With DFT (PBEsol), we obtain for a neutral Au vacancy in RuAuZn2 (P4/mmm) (32 atoms/cell) a D(E) averaged from about 0.4 eV below to about 0.4 eV above EF of 0.456 states/eV per atom.

With r2SCAN+rVV10, we obtain for Mn incorporated on the Sn sublattice in ScSnO2 (R-3m) (1 in every 7 substituted) a D(E) averaged from about 0.4 eV below to about 0.4 eV above EF of 0.095 states/eV per atom, an electron spin polarization in an energy window around EF of 2.97 %, a M_tot per cell of 3.758 Bohr magnetons and a maximum site-projected spin moment of 3.792 Bohr magnetons.

Calculations on Mg4Ni2PdCu (C2/m) with DFT (PBEsol) yield a D(E) averaged from about 0.4 eV below to about 0.4 eV above EF of 0.458 states/eV per atom and a Mg4Pd3Cu–Mg4Ni3Cu mixing energy (R-3m endmembers as reference) of 6.749 meV/atom.

Calculations on Cd incorporated on the Ga sublattice in Y2Zn4GaAl3 (P-4m2) (1 in every 4 substituted) with BLYP yield a D(E) averaged from about 0.4 eV below to about 0.4 eV above EF of 0.279 states/eV per atom.

With DFT (r2SCAN), we obtain for a neutral Pd vacancy in Mg4Pt2PdAg (R-3m) (32-atom cell) a D(E) averaged from about 0.4 eV below to about 0.4 eV above EF of 0.314 states/eV per atom.

Calculations on a neutral Ga vacancy (site 3 of 5) in Ga5N2P2Sb (Cm) (30 atoms/cell) with rVV10 yield a D(E) averaged from about 0.4 eV below to about 0.4 eV above EF of 0.194 states/eV per atom.

Calculations on B19 VPt with DFT (r2SCAN) yield a D(E) averaged from about 0.4 eV below to about 0.4 eV above EF of 0.978 states/eV per atom.

Calculations on Mo2VO6 (P42/mnm) with AM05 yield a D(E) averaged from about 0.4 eV below to about 0.4 eV above EF of 0.519 states/eV per atom, an electron spin polarization in an energy window around EF of 32.21 % and a maximum site-projected spin moment of 0.963 Bohr magnetons.

With hybrid DFT (HSE06), we obtain for Zn substituting for Co (next to 6 Co, 3 Fe and 3 Ni) in Fe3Co3Ni4 (P3m1) (16.7% Zn) a D(E) averaged from about 0.4 eV below to about 0.4 eV above EF of 0.458 states/eV per atom, an electron spin polarization in an energy window around EF of -54.42 %, a M_tot per cell of 33.04 Bohr magnetons and a maximum site-projected spin moment of 3.124 Bohr magnetons.

Calculations on La14YAl (P4/mmm) with DFT (PBEsol) yield a D(E) averaged from about 0.4 eV below to about 0.4 eV above EF of 1.438 states/eV per atom.

With optPBE-vdW, we obtain for Ti6Ru5Ir (Immm) a D(E) averaged from about 0.4 eV below to about 0.4 eV above EF of 0.562 states/eV per atom.

Calculations on Hf2TaGe2 (P4/mbm) with BLYP yield a D(E) averaged from about 0.4 eV below to about 0.4 eV above EF of 0.456 states/eV per atom.

Calculations on a neutral N interstitial defect in Au2Ag7InSn2 (P3m1) (48 atoms/cell) with DFT (r2SCAN) yield a D(E) averaged from about 0.4 eV below to about 0.4 eV above EF of 0.278 states/eV per atom.

Calculations on Te incorporated on the Se sublattice (site 2 of 2) in W3ReS4Se4 (Pmm2) (1 in every 8 substituted) with r2SCAN+D3(BJ) yield a D(E) averaged from about 0.4 eV below to about 0.4 eV above EF of 0.183 states/eV per atom, an electron spin polarization in an energy window around EF of 10.46 %, a M_tot per cell of 0.922 Bohr magnetons and a maximum site-projected spin moment of 0.344 Bohr magnetons.

With DFT (PBEsol), we obtain for NiBi2O6 (P42/mnm) a D(E) averaged from about 0.4 eV below to about 0.4 eV above EF of 0.374 states/eV per atom and an electron spin polarization in an energy window around EF of 22.54 %.

Calculations on As incorporated on the Se sublattice in Bi3SeS3 (P21/m) (1 in every 4 substituted) with DFT (r2SCAN) yield a D(E) averaged from about 0.4 eV below to about 0.4 eV above EF of 0.293 states/eV per atom.